- a-In–Ga–Zn–O with cation ratio In:Ga:Zn = 2:1:3, In atom (bonded to 4 O; 3.90 Å from the defect) at an O vacancy (charge 0; the missing O was bonded to 3 In; nearest metals In at 1.9 Å, In at 2.0 Å, In at 2.6 Å, Ga at 2.7 Å and Ga at 3.2 Å): HSE06 on r2SCAN geometries (remark: such values missed their lab check, which had only other elements; a learned potential made the glass) C_Q(¹¹⁵In) -127 MHz
- clean AlN(10$\bar{1}$0) surface, ordered monolayer of the carboxylic acid C12H24O2 (R-COOH → RCOO* + H*, R = undecyl, H* on a surface anion): optB88-vdW on rev-vdW-DF2 geometries (remark: not checked against measurements; a small difference, which magnifies errors) reaction energy per additional molecule as coverage goes from 2.59 to 3.24 nm⁻² (negative if favourable) -6.1 eV, reaction energy per additional molecule as coverage goes from 3.24 to 4.32 nm⁻² (negative if favourable) -3.6 eV
- Rh(CH$_{2}$CHCH$_{2}$)(CO)$_{2}$/RhAl(110) adsorption system (Al/Rh-terminated, 15.8 Al/nm² preadsorbed), 1.01 nm² cell: rev-vdW-DF2 (remark: this method missed its lab check on clean surfaces; the surface itself rearranges) adsorption energy (negative values indicate binding) -2.02 eV
- reaction Si$_{2}$Cl$_{6}$* → 2 SiCl$_{3}$* on Si-terminated Mo$_{3}$Si(110) precovered with 3.0 CO per nm², 1.35 nm² cell: rev-vdW-DF2 (remark: this method missed its lab check on clean surfaces' barriers; DFT didn't follow the whole path; it binds differently on the clean surface; the clean surface's value is doubtful) transition-state destabilisation relative to the clean surface, both energies referenced to the gas (positive = less stable) 0.44 eV
- amorphous In-Ga-Zn oxide (In:Ga:Zn = 1:4:1), O atom (bonded to 1 In, 1 Ga and 1 Zn; 3.82 Å from the defect) at interstitial H (charge +1; as a hydroxyl; nearest metals Ga at 2.4 Å, In at 2.7 Å, Ga at 3.0 Å, Zn at 3.1 Å and Ga at 3.4 Å): DFT-r2SCAN (remark: not checked against measurements; a learned potential made the glass; without the cell's charged background, about 0.2 eV higher per unit of positive charge; with the core hole its sign may differ) O 1s binding energy shift in the initial-state approximation, relative to the O mean in the pristine film -0.25 eV, initial-state O 1s core-level shift (CLS) from the same atom's binding energy in the pristine structure 0.27 eV
- CO on Si-terminated MnP-type RhSi(011) (cell axes b < a < c) pre-covered with 6.3 Cl/nm², 1.58 nm² cell: optB88-vdW//rev-vdW-DF2 (remark: the same calculation in rev-vdW-DF2 missed its lab check on clean surfaces) adsorption energy (negative values indicate binding) -1.45 eV, shift in adsorption energy vs. the clean surface (positive if weaker) -0.22 eV
- α-cristobalite SiO2(101) with 4.9 single silanols per nm², reaction O-GaEt(OH)* + H2O → O-Ga(OH)2* + C2H6 (co-reactant's ligand exchange; following O-H* + GaEt3 → O-GaEt2* + C2H6 and then O-GaEt2* + H2O → O-GaEt(OH)* + C2H6; the grafted Ga is bonded to one O and one OH of the surface), 1.63 nm² cell: RPBE//r2SCAN+rVV10 (remark: r2SCAN+rVV10 missed its lab check on barriers; a higher saddle may lie on the way) energy barrier relative to the adsorbed reactants 2.04 eV, transition state energy E$_{TS}$ referenced to the non-interacting reactants 1.37 eV, reverse reaction barrier, measured from an intermediate 1.99 eV
- SiO2 on 4H-SiC(11-20), added Si atom (bonded to 2 O at 1.60 to 1.77 Å and 2 C at 1.71 to 1.89 Å; 0.3 Å into the 4H-SiC from the interface) at Si on C's site (charge +2; 0.3 Å into the 4H-SiC from the interface) in a stack: r2SCAN ΔSCF on HSE06 geometries (remark: atoms' shifts narrowly missed their lab check; one small model of the interface; includes a wider rearrangement of the stack; atoms move off their sites; the frozen core made Si's shifts 12% too large in test molecules) shift in the silicon 2p core-electron binding energy from its mean inside the pristine 4H-SiC 1.62 eV